Calculations on CoCr2O4 (100) (Fd-3m)/InN (11-20) (P6_3mc) with r2SCAN+rVV10 with HSE06 band edges yield an E_v(film) - E_v(substrate) of -0.0804 eV and an E_c(film) - E_c(substrate) of 3.09 eV.
With r2SCAN+rVV10 with HSE06 band edges, we obtain for CaS (100) (Fm-3m)/MoSe2 (0001) (P6_3/mmc) an E_v(film) - E_v(substrate) of -0.105 eV and an E_c(film) - E_c(substrate) of 1.89 eV.
Calculations on AlInP2 (100) (P-4m2) [zincblende (110)]/La2O3 (0001) (P-3m1) with r2SCAN+rVV10 with HSE06 band edges yield an E_v(film) - E_v(substrate) of 2.26 eV and an E_c(film) - E_c(substrate) of -0.824 eV.
With r2SCAN+rVV10 with HSE06 band edges, we obtain for KCl (100) (Fm-3m)/GeAsSe (001) (Pnna) an E_v(film) - E_v(substrate) of -1.44 eV and an E_c(film) - E_c(substrate) of 2.88 eV.
Calculations on F-43m GaAs(100) on I4/mmm Ba2SnO4(001) with r2SCAN+rVV10 with HSE06 band edges yield an E_v(film) - E_v(substrate) of 2.90 eV and an E_c(film) - E_c(substrate) of -0.212 eV.
With r2SCAN+rVV10 with HSE06 band edges, we obtain for GaP (110) (F-43m)/La2Si2O7 (011) (P2_1/c) an E_v(film) - E_v(substrate) of 2.31 eV and an E_c(film) - E_c(substrate) of -2.43 eV.
With r2SCAN+rVV10 with HSE06 band edges, we obtain for KI (100) (Fm-3m)/Ga7Te10 (01-12) (R32) an E_v(film) - E_v(substrate) of -1.20 eV and an E_c(film) - E_c(substrate) of 2.02 eV.
With r2SCAN+rVV10 with HSE06 band edges, we obtain for K2PdCl6 (111) (Fm-3m)/ZnO (0001)A (P6_3mc) an E_v(film) - E_v(substrate) of -0.905 eV and an E_c(film) - E_c(substrate) of -1.29 eV.
With r2SCAN+rVV10 with HSE06 band edges, we obtain for Fm-3m SnTe(110) on F-43m InSb(110) an E_v(film) - E_v(substrate) of 0.156 eV and an E_c(film) - E_c(substrate) of 0.322 eV.
With r2SCAN+rVV10 with HSE06 band edges, we obtain for ZnSe (110) (F-43m)/CuAlSe2 (110) (I-42d) an E_v(film) - E_v(substrate) of -0.479 eV and an E_c(film) - E_c(substrate) of -0.447 eV.
With r2SCAN+rVV10 with HSE06 band edges, we obtain for Fm-3m BaF2(111) on I-42d CuAlS2(110), fit 2 an E_v(film) - E_v(substrate) of -4.51 eV and an E_c(film) - E_c(substrate) of 1.19 eV.
Calculations on LiBr (100) (Fm-3m)/Bi2SiO5 (100) (Cmc2_1) with r2SCAN+rVV10 with HSE06 band edges yield an E_v(film) - E_v(substrate) of 0.740 eV and an E_c(film) - E_c(substrate) of 3.14 eV.
With r2SCAN+rVV10 with HSE06 band edges, we obtain for HfO2 (001) (P4_2/nmc)/ZrO2 (100) (Pca2_1) an E_v(film) - E_v(substrate) of -0.0971 eV and an E_c(film) - E_c(substrate) of 0.706 eV.
Calculations on PbI2 (0001) (P6_3mc) [4H polytype]/K2PdCl4 (111) (P4/mmm) with r2SCAN+rVV10 with HSE06 band edges yield an E_v(film) - E_v(substrate) of 0.537 eV and an E_c(film) - E_c(substrate) of -0.313 eV.
Calculations on ZnS (110) (F-43m)/K2Se (110) (Fm-3m) with r2SCAN+rVV10 with HSE06 band edges yield an E_v(film) - E_v(substrate) of 0.385 eV and an E_c(film) - E_c(substrate) of 0.828 eV.
Calculations on Fm-3m MgO(100) on P-3m1 Ge2Sb2Te5(0001) with r2SCAN+rVV10 with HSE06 band edges yield an E_v(film) - E_v(substrate) of -1.65 eV and an E_c(film) - E_c(substrate) of 4.71 eV.